Formula, Symmetry, Theory, Computed VBM–CBM gap [eV]
HgTeCl, P-1, HSE06+D3, 1.34
V6Zn2N, P4/mmm, SG4, 0.00